{"formula": "Zn2AgF5", "sg": "Cmcm", "xc": "DFT (r2SCAN)", "formation enthalpy [eV per atom]": -2.20}
{"formula": "Cs4BeAsP", "sg": "R3m", "xc": "hybrid DFT (HSE06)", "formation enthalpy [eV per atom]": -0.43}
{"formula": "3R-copper gallium oxide", "xc": "vdW-DF2", "remark": "doubtful: it includes the strain energy of another functional's geometry", "formation enthalpy [eV per atom]": -1.46}
{"formula": "YTeBr", "sg": "Pmmn", "xc": "r²SCAN+D3(BJ)", "formation enthalpy [eV per atom]": -1.98}